Relaxed structures from a DFT study of MoO2Cl2 adsorbed on AlN(0001), with OH on three in four of the top Al atoms and H2O on the rest

They can include metastable forms and reference structures, such as a clean host or a free molecule. Learned potentials proposed many of the starting structures, and made any amorphous part.

A slab (Al48Cl2H24MoN48O14), relaxed in r2SCAN+rVV10 with the first 57 atoms held:
137
Lattice="10.7517 0 0 -5.3759 9.3113 0 0 0 32" pbc="T T F"
H 1.787 0.009 5.001
H -0.886 1.552 5
H 1.787 3.095 5.001
H 7.163 3.113 5
H 4.49 4.656 5.001
H 1.786 6.216 5.001
H 7.163 6.199 5.001
H -0.886 7.76 5.001
H 1.787 9.302 5.001
N 7.169 0.002 6.023
N 4.48 1.552 6.023
N 9.854 1.552 6.022
N 1.793 3.105 6.023
N 7.169 3.102 6.023
N -0.896 4.656 6.023
N 4.478 4.656 6.023
N -3.583 6.209 6.023
N 1.793 6.206 6.023
N -0.898 7.76 6.023
N 4.48 7.759 6.023
N -3.583 9.31 6.023
Al 3.62 0.064 6.588
Al 0.896 1.552 6.617
Al 6.199 1.552 6.587
Al 3.621 3.04 6.587
Al -1.756 3.167 6.588
Al 0.823 4.655 6.587
Al 6.272 4.655 6.618
Al -1.755 6.144 6.587
Al 3.62 6.271 6.587
Al 0.896 7.76 6.617
Al 6.199 7.759 6.587
Al 3.621 9.248 6.588
N 3.584 0 8.482
N 8.96 0 8.482
N 0.896 1.552 8.482
N 6.272 1.552 8.482
N -1.792 3.104 8.482
N 3.584 3.104 8.482
N 0.896 4.656 8.482
N 6.272 4.656 8.482
N -1.792 6.207 8.482
N 3.584 6.207 8.482
N -4.48 7.759 8.482
N 0.896 7.759 8.482
Al 1.792 0 9.071
Al 7.168 0 9.071
Al -0.896 1.552 9.071
Al 4.48 1.552 9.071
Al 1.792 3.104 9.071
Al 7.168 3.104 9.071
Al -0.896 4.656 9.071
Al 4.48 4.656 9.071
Al -3.584 6.207 9.071
Al 1.792 6.207 9.071
Al -0.896 7.759 9.071
Al 4.48 7.759 9.071
N 1.785 0.006 10.939
N 9.85 1.549 10.936
N -3.578 6.201 10.944
N 7.162 0.001 10.952
N 4.479 1.558 10.957
N 1.796 3.109 10.963
N 7.164 3.114 10.952
N -0.88 4.654 10.953
N 4.478 4.652 10.961
N 1.794 6.212 10.971
N 4.476 7.742 10.951
N -0.895 7.759 10.952
Al 3.578 0.007 11.544
Al 0.883 1.559 11.549
Al 6.273 7.753 11.54
Al 3.589 9.302 11.547
Al 6.271 1.562 11.566
Al -1.788 3.106 11.555
Al 3.587 3.104 11.602
Al 0.903 4.658 11.603
Al 6.266 4.665 11.578
Al -1.786 6.195 11.563
Al 3.588 6.194 11.602
Al 0.893 7.764 11.569
N 3.556 0 13.419
N 0.861 1.548 13.409
N -1.784 3.103 13.419
N -1.772 6.192 13.443
N -4.471 7.757 13.402
N 3.584 9.282 13.413
N 6.279 1.566 13.455
N 3.591 3.092 13.507
N 0.917 4.663 13.509
N 6.269 4.682 13.453
N 3.593 6.18 13.512
N 0.875 7.787 13.458
Al 1.762 0.003 13.96
Al 7.179 0.017 13.995
Al 9.823 1.54 14.044
Al 7.19 3.124 14.032
Al -0.922 7.76 13.991
Al 4.484 1.517 14.09
Al 1.772 3.065 14.081
Al -0.896 4.631 14.094
Al 4.503 4.632 14.135
Al -3.566 6.224 14.057
Al 1.787 6.24 14.098
Al 4.504 7.75 14.051
O 1.565 0.126 15.789
O 4.498 1.06 15.78
O 9.526 1.39 15.772
O 1.646 2.648 15.775
O 7.056 3.233 15.773
O -1.049 4.418 15.817
O -3.352 6.453 15.796
O 1.764 6.638 15.805
O -1.187 7.804 15.808
O 4.851 7.849 15.762
O 2.004 9.225 15.821
O 4.784 4.41 15.936
H 1.549 1.135 16.01
H 5.724 3.988 15.985
H -2.082 7.343 16.015
H -4.668 8.99 16.046
H 8.23 0.414 16.065
H 1.993 8.254 16.088
H -1.168 8.777 16.078
H 7.79 3.713 16.189
H -1.126 2.218 16.259
H 6.607 6.758 16.256
H 5.028 1.526 16.438
H -0.742 5.081 16.439
H 1.875 3.243 16.5
H 1.942 5.987 16.5
H 4.365 7.483 16.506
O 2.536 4.624 17.421
Mo 4.151 4.683 17.988
O 4.73 6.27 17.951
Cl 5.544 2.858 18.338
Cl 3.652 4.599 20.221

A slab (Al48Cl2H24MoN48O14), relaxed in r2SCAN+rVV10 with the first 57 atoms held:
137
Lattice="10.7517 0 0 -5.3759 9.3113 0 0 0 32" pbc="T T F"
H 1.787 0.009 5.001
H -0.886 1.552 5
H 1.787 3.095 5.001
H 7.163 3.113 5
H 4.49 4.656 5.001
H 1.786 6.216 5.001
H 7.163 6.199 5.001
H -0.886 7.76 5.001
H 1.787 9.302 5.001
N 7.169 0.002 6.023
N 4.48 1.552 6.023
N 9.854 1.552 6.022
N 1.793 3.105 6.023
N 7.169 3.102 6.023
N -0.896 4.656 6.023
N 4.478 4.656 6.023
N -3.583 6.209 6.023
N 1.793 6.206 6.023
N -0.898 7.76 6.023
N 4.48 7.759 6.023
N -3.583 9.31 6.023
Al 3.62 0.064 6.588
Al 0.896 1.552 6.617
Al 6.199 1.552 6.587
Al 3.621 3.04 6.587
Al -1.756 3.167 6.588
Al 0.823 4.655 6.587
Al 6.272 4.655 6.618
Al -1.755 6.144 6.587
Al 3.62 6.271 6.587
Al 0.896 7.76 6.617
Al 6.199 7.759 6.587
Al 3.621 9.248 6.588
N 3.584 0 8.482
N 8.96 0 8.482
N 0.896 1.552 8.482
N 6.272 1.552 8.482
N -1.792 3.104 8.482
N 3.584 3.104 8.482
N 0.896 4.656 8.482
N 6.272 4.656 8.482
N -1.792 6.207 8.482
N 3.584 6.207 8.482
N -4.48 7.759 8.482
N 0.896 7.759 8.482
Al 1.792 0 9.071
Al 7.168 0 9.071
Al -0.896 1.552 9.071
Al 4.48 1.552 9.071
Al 1.792 3.104 9.071
Al 7.168 3.104 9.071
Al -0.896 4.656 9.071
Al 4.48 4.656 9.071
Al -3.584 6.207 9.071
Al 1.792 6.207 9.071
Al -0.896 7.759 9.071
Al 4.48 7.759 9.071
N 1.782 0.003 10.942
N 9.85 1.551 10.937
N -0.879 4.655 10.946
N 7.17 6.198 10.945
N -0.895 7.761 10.947
N 7.165 0 10.953
N 4.481 1.558 10.957
N 1.796 3.105 10.959
N 7.162 3.112 10.953
N 4.476 4.654 10.964
N 1.797 6.213 10.971
N 4.478 7.745 10.957
Al 3.576 0.007 11.542
Al 0.882 1.559 11.552
Al 6.273 1.557 11.568
Al -1.788 3.111 11.551
Al 3.585 3.103 11.599
Al 0.905 4.656 11.593
Al 6.264 4.661 11.58
Al -1.786 6.196 11.552
Al 3.589 6.199 11.608
Al 6.274 7.749 11.553
Al 0.892 7.764 11.566
Al 3.591 9.305 11.555
N 3.553 0.002 13.413
N 0.858 1.55 13.413
N -1.787 3.122 13.412
N -1.774 6.193 13.419
N -4.465 7.747 13.425
N 3.589 9.294 13.425
N 6.283 1.555 13.459
N 3.588 3.09 13.501
N 0.922 4.659 13.489
N 6.261 4.67 13.459
N 3.594 6.189 13.528
N 0.871 7.785 13.454
Al 1.76 0.007 13.966
Al 7.183 0.007 14.002
Al 9.817 1.561 14.05
Al 7.192 3.121 14.023
Al -0.931 7.757 13.982
Al 4.48 1.517 14.085
Al 1.771 3.066 14.083
Al -0.888 4.645 14.087
Al 4.492 4.629 14.128
Al -3.563 6.21 14.057
Al 1.777 6.233 14.085
Al 4.506 7.764 14.08
O 7.023 3.348 15.747
O 1.511 0.089 15.789
O 4.448 1.058 15.772
O 9.482 1.527 15.77
O 1.643 2.677 15.781
O -0.962 4.549 15.823
O -3.395 6.388 15.806
O 1.662 6.6 15.797
O -1.234 7.818 15.793
O 4.68 8.016 15.802
O 1.969 9.123 15.83
O 4.725 4.402 15.939
H 1.496 1.068 16.045
H 5.66 3.99 15.998
H -2.113 7.339 16.004
H 1.903 8.115 16.036
H -4.747 8.938 16.006
H 8.212 0.177 16.134
H -1.228 8.793 16.061
H -1.023 2.352 16.212
H -3.077 5.574 16.222
H -0.36 5.093 16.338
H 7.492 2.815 16.391
H 4.867 1.562 16.479
H 1.872 3.278 16.499
H 1.957 5.999 16.498
H 4.824 7.316 16.453
O 2.532 4.7 17.467
O 4.809 6.251 17.936
Mo 4.161 4.697 17.994
Cl 5.494 2.791 18.306
Cl 3.742 4.606 20.239

A slab (Al48Cl2H24MoN48O14), relaxed in r2SCAN+rVV10 with the first 57 atoms held:
137
Lattice="10.7517 0 0 -5.3759 9.3113 0 0 0 32" pbc="T T F"
H 1.787 0.009 5.001
H -0.886 1.552 5
H 1.787 3.095 5.001
H 7.163 3.113 5
H 4.49 4.656 5.001
H 1.786 6.216 5.001
H 7.163 6.199 5.001
H -0.886 7.76 5.001
H 1.787 9.302 5.001
N 7.169 0.002 6.023
N 4.48 1.552 6.023
N 9.854 1.552 6.022
N 1.793 3.105 6.023
N 7.169 3.102 6.023
N -0.896 4.656 6.023
N 4.478 4.656 6.023
N -3.583 6.209 6.023
N 1.793 6.206 6.023
N -0.898 7.76 6.023
N 4.48 7.759 6.023
N -3.583 9.31 6.023
Al 3.62 0.064 6.588
Al 0.896 1.552 6.617
Al 6.199 1.552 6.587
Al 3.621 3.04 6.587
Al -1.756 3.167 6.588
Al 0.823 4.655 6.587
Al 6.272 4.655 6.618
Al -1.755 6.144 6.587
Al 3.62 6.271 6.587
Al 0.896 7.76 6.617
Al 6.199 7.759 6.587
Al 3.621 9.248 6.588
N 3.584 0 8.482
N 8.96 0 8.482
N 0.896 1.552 8.482
N 6.272 1.552 8.482
N -1.792 3.104 8.482
N 3.584 3.104 8.482
N 0.896 4.656 8.482
N 6.272 4.656 8.482
N -1.792 6.207 8.482
N 3.584 6.207 8.482
N -4.48 7.759 8.482
N 0.896 7.759 8.482
Al 1.792 0 9.071
Al 7.168 0 9.071
Al -0.896 1.552 9.071
Al 4.48 1.552 9.071
Al 1.792 3.104 9.071
Al 7.168 3.104 9.071
Al -0.896 4.656 9.071
Al 4.48 4.656 9.071
Al -3.584 6.207 9.071
Al 1.792 6.207 9.071
Al -0.896 7.759 9.071
Al 4.48 7.759 9.071
N 1.784 0.006 10.936
N 9.85 1.557 10.943
N -0.895 7.757 10.947
N 4.48 7.755 10.935
N 7.159 0.008 10.962
N 4.49 1.556 10.967
N 1.8 3.105 10.954
N 7.161 3.111 10.966
N -0.885 4.648 10.955
N 4.484 4.649 10.963
N 1.788 6.215 10.952
N 7.167 6.191 10.95
Al 3.576 0.003 11.535
Al 6.272 7.752 11.535
Al 3.589 9.305 11.546
Al 0.887 1.561 11.552
Al 6.277 1.567 11.606
Al 3.585 3.101 11.602
Al 8.954 3.106 11.575
Al 0.909 4.655 11.582
Al 6.267 4.654 11.609
Al -1.789 6.196 11.55
Al 3.585 6.208 11.56
Al 0.895 7.763 11.566
N 0.873 1.553 13.415
N -1.776 6.193 13.423
N 3.582 6.217 13.423
N -4.47 7.752 13.396
N -1.825 9.298 13.401
N 3.588 9.289 13.408
N 6.29 1.572 13.537
N 3.586 3.082 13.502
N 8.952 3.111 13.457
N 0.925 4.661 13.473
N 6.262 4.661 13.514
N 0.877 7.778 13.456
Al 9.833 1.538 14.041
Al -0.873 4.651 14.042
Al 4.498 7.748 14.038
Al -0.919 7.756 13.971
Al -3.617 9.309 13.96
Al 1.817 9.303 14.023
Al 4.457 1.506 14.082
Al 1.777 3.08 14.106
Al 7.187 3.137 14.148
Al 4.444 4.676 14.098
Al -3.569 6.227 14.06
Al 1.807 6.228 14.068
O 9.552 1.276 15.742
O 1.488 0.056 15.792
O 4.342 1.029 15.757
O 1.66 2.786 15.832
O -0.929 4.455 15.788
O 4.248 4.931 15.812
O -3.242 6.482 15.759
O 1.823 6.493 15.81
O -1.122 7.816 15.787
O 4.708 7.802 15.785
O 2.019 9.085 15.839
O 7.426 3.369 15.963
H 8.351 3.767 16.015
H -2.01 7.34 16.001
H -4.72 8.846 16.034
H -1.145 8.813 16.024
H 8.281 0.191 16.076
H 1.431 1.008 16.085
H 2.01 8.086 16.051
H 2.528 5.973 16.229
H 4.672 6.933 16.208
H 1.058 3.344 16.333
H -1.122 1.957 16.419
H 4.344 4.212 16.448
H -0.727 5.187 16.378
H 4.619 1.591 16.495
H 6.951 6.246 16.507
O 5.284 2.842 17.424
Mo 6.741 3.522 18.001
O 6.601 5.2 17.966
Cl 8.933 2.761 18.411
Cl 6.338 3.122 20.213

A slab (Al48Cl2H24MoN48O14), relaxed in r2SCAN+rVV10 with the first 57 atoms held:
137
Lattice="10.7517 0 0 -5.3759 9.3113 0 0 0 32" pbc="T T F"
H 1.787 0.009 5.001
H -0.886 1.552 5
H 1.787 3.095 5.001
H 7.163 3.113 5
H 4.49 4.656 5.001
H 1.786 6.216 5.001
H 7.163 6.199 5.001
H -0.886 7.76 5.001
H 1.787 9.302 5.001
N 7.169 0.002 6.023
N 4.48 1.552 6.023
N 9.854 1.552 6.022
N 1.793 3.105 6.023
N 7.169 3.102 6.023
N -0.896 4.656 6.023
N 4.478 4.656 6.023
N -3.583 6.209 6.023
N 1.793 6.206 6.023
N -0.898 7.76 6.023
N 4.48 7.759 6.023
N -3.583 9.31 6.023
Al 3.62 0.064 6.588
Al 0.896 1.552 6.617
Al 6.199 1.552 6.587
Al 3.621 3.04 6.587
Al -1.756 3.167 6.588
Al 0.823 4.655 6.587
Al 6.272 4.655 6.618
Al -1.755 6.144 6.587
Al 3.62 6.271 6.587
Al 0.896 7.76 6.617
Al 6.199 7.759 6.587
Al 3.621 9.248 6.588
N 3.584 0 8.482
N 8.96 0 8.482
N 0.896 1.552 8.482
N 6.272 1.552 8.482
N -1.792 3.104 8.482
N 3.584 3.104 8.482
N 0.896 4.656 8.482
N 6.272 4.656 8.482
N -1.792 6.207 8.482
N 3.584 6.207 8.482
N -4.48 7.759 8.482
N 0.896 7.759 8.482
Al 1.792 0 9.071
Al 7.168 0 9.071
Al -0.896 1.552 9.071
Al 4.48 1.552 9.071
Al 1.792 3.104 9.071
Al 7.168 3.104 9.071
Al -0.896 4.656 9.071
Al 4.48 4.656 9.071
Al -3.584 6.207 9.071
Al 1.792 6.207 9.071
Al -0.896 7.759 9.071
Al 4.48 7.759 9.071
N 1.78 0.009 10.942
N 4.484 1.554 10.948
N -3.577 6.197 10.948
N 4.483 7.755 10.941
N 9.843 1.564 10.951
N 1.797 3.105 10.957
N 7.168 3.11 10.96
N -0.886 4.649 10.959
N 4.487 4.654 10.954
N 1.788 6.208 10.961
N -0.898 7.759 10.957
N 1.789 9.303 10.951
Al 3.574 0.011 11.538
Al 6.275 7.75 11.542
Al 3.59 9.306 11.548
Al 0.879 1.564 11.555
Al 6.276 1.553 11.562
Al -1.797 3.119 11.601
Al 3.593 3.104 11.58
Al 0.9 4.651 11.595
Al 6.272 4.657 11.591
Al -1.786 6.191 11.568
Al 3.589 6.206 11.566
Al 0.893 7.756 11.57
N 3.546 0.01 13.412
N 6.283 1.533 13.44
N 0.855 1.56 13.422
N -1.769 6.189 13.448
N 3.593 6.213 13.439
N -4.462 7.75 13.408
N 3.587 9.292 13.416
N -1.805 3.136 13.505
N 3.609 3.09 13.465
N 0.92 4.645 13.493
N 6.274 4.668 13.473
N 0.874 7.763 13.469
Al 1.753 0.006 13.955
Al -0.93 7.767 13.97
Al 4.503 7.754 14.049
Al 1.807 9.304 13.998
Al 4.488 1.524 14.063
Al 9.816 1.548 14.054
Al 1.81 3.065 14.069
Al 7.137 3.098 14.102
Al -0.871 4.659 14.148
Al 4.479 4.665 14.086
Al -3.569 6.214 14.064
Al 1.816 6.213 14.06
O 1.518 0.052 15.789
O 4.544 1.138 15.784
O 9.54 1.33 15.765
O 1.806 2.668 15.78
O 6.781 2.949 15.801
O 4.319 4.807 15.83
O 1.842 6.391 15.816
O -3.403 6.474 15.793
O -1.175 7.904 15.777
O 4.686 7.864 15.799
O 2.019 9.1 15.829
O -0.691 4.747 15.938
H -2.035 7.446 16.035
H -4.716 8.876 16.024
H -1.13 8.888 16.035
H 8.249 0.259 16.084
H 1.512 1.022 16.056
H 0.169 5.18 16.093
H 2.059 8.129 16.067
H 5.301 1.546 16.23
H 2.595 5.935 16.223
H 4.917 7.016 16.202
H 2.502 3.042 16.329
H 4.937 4.256 16.324
H -0.948 2.003 16.4
H 7.431 5.747 16.421
H 7.268 3.384 16.507
O 7.929 4.55 17.784
Cl -0.028 2.739 18.363
Cl -0.201 6.614 18.399
Mo -1.271 4.631 18.476
O -1.604 4.594 20.113
